Simulation summary

B2H6(ads) on surface-fluorinated monoclinic-phase ZrO2(-111) with 18.0 F per 100 Å² (coverage 0.75 per nm², intact) was studied in r2SCAN+rVV10 (remark: the surface is metastable, as it has a lower form), where its shortest bond from adsorbate H to surface Zr equals 2.40 Å and its largest change in B-H bond length on adsorption equals 0.016 Å.